First-principles data

crystal  space group  case  method  remark  result
tungsten triselenide  Im-3, no. 204  (001) plane strained biaxially by -2%  DFT-PBEsol  without LO-TO splitting  highest zone-center phonon 289 cm-1
Ag$_2$GeSTe$_2$  Cmc2$_1$, no. 36  -  DFT (r2SCAN)  without LO-TO splitting  highest zone-center phonon 314 cm-1
In$_4$Bi  P-3m1, no. 164  ε_[1-100] = -0.8%, uniaxial  DFT (r2SCAN)  without LO-TO splitting  highest zone-center phonon 112 cm-1
CoNi$_3$Mn$_2$  P2/m, no. 10  keeping the CoNi$_3$Al$_2$ lattice  vdW-DF  -  density of states within about 0.2 eV of the Fermi level 0.775 states/eV per atom; spin polarisation near the Fermi level -19.45 %; largest spin moment on one atom 3.310 μB